Calculated properties

Crystal, Symmetry, Theory, Remark, Highest Γ-point phonon frequency [1/cm]
tetragonal TiTa4W5 intermetallic, P4/mmm, EAM (force field), without LO-TO splitting, 249
tetragonal MnNi2 intermetallic, I41/amd, MEAM (force field), without LO-TO splitting, 302
Al5PSb4, I-4, SevenNet-0 (machine-learned potential), without LO-TO splitting, 344
cubic cesium silver iron chloride (Cs2AgFeCl6), Fm-3m, MACE-MPA-0 (machine-learned potential), not the ground state; without LO-TO splitting, 265
monoclinic silver fluoride (Ag5F6), C2/m, DFT (PBEsol), without LO-TO splitting, 312
trigonal LaPbSbO6, P312, SevenNet-l3i5 (machine-learned potential), without LO-TO splitting, 612
cubic WPd12 intermetallic, Im-3, PET-MAD-S 1.6 (machine-learned potential), without LO-TO splitting, 222
monoclinic Tl2RuCl2Br4, C2/m, DFT (PBEsol), without LO-TO splitting, 329
monoclinic WSb2S, C2/m, DFT (PBEsol), without LO-TO splitting, 427
Hf6PtP2, P-62m, MACE-MPA-0 (machine-learned potential), without LO-TO splitting, 217
cubic rubidium manganese mercury chloride (Rb2MnHgCl6), Fm-3m, DFT (PBEsol), not the ground state; without LO-TO splitting, 260
orthorhombic Ti5MnPt6 intermetallic, Immm, DFT (PBEsol), without LO-TO splitting, 296
monoclinic manganese nickel germanide (MnNi4Ge), C2/m, PET-OMat-S (machine-learned potential), without LO-TO splitting, 297
Li2BrI, I-42d, DFT (PBEsol), without LO-TO splitting, 359
monoclinic Ti5MnIr6 intermetallic, P2/m, MACE-MPA-0 (machine-learned potential), not the ground state; without LO-TO splitting, 338
Pd3Se2, R32, DFT (PBEsol), without LO-TO splitting, 223
CrRu5, Cm, PET-OMat-S (machine-learned potential), without LO-TO splitting, 266
MgHg4Se5, I-4m2, DFT (PBEsol), without LO-TO splitting, 279
monoclinic titanium niobium carbide (Ti3Nb2C4), C2/m, DFT (PBEsol), without LO-TO splitting, 707
monoclinic La3IrPt intermetallic, C2/m, MACE-MPA-0 (machine-learned potential), without LO-TO splitting, 138
monoclinic Mg4Pt2Ga3 intermetallic, C2/m, MACE-MPA-0 (machine-learned potential), without LO-TO splitting, 289
Ag3CuAl2, P4mm, PET-OMAD-S (machine-learned potential), without LO-TO splitting, 259
monoclinic zirconium titanium carbide (Zr2Ti2C3), C2/m, DFT (PBEsol), without LO-TO splitting, 646
orthorhombic molybdenum cobalt germanide (MoCoGe), Pnma, DFT (PBEsol), without LO-TO splitting, 330
rhombohedral magnesium cadmium tin selenide (MgCd2Sn2Se5), R3m, MACE-MPA-0 (machine-learned potential), without LO-TO splitting, 232
Ti6CN2O3, C2/m, MACE-MPA-0 (machine-learned potential), without LO-TO splitting, 588
monoclinic hafnium niobium tin sulfide (Hf2NbSnS8), P2/m, rVV10, without LO-TO splitting, 326
TiRu5Al4, P4/mmm, PET-OMAD-S (machine-learned potential), without LO-TO splitting, 351
tetragonal Y3Cu2Al intermetallic, P4/mmm, SevenNet-0 (machine-learned potential), without LO-TO splitting, 205
Zr2Pd2AlSb, I-42d, r2SCAN meta-GGA, without LO-TO splitting, 295
cubic MgRuIrSn intermetallic, F-43m, DFT (PBEsol), without LO-TO splitting, 309
ScZrTaO6, P42nm, DFT (PBEsol), without LO-TO splitting, 817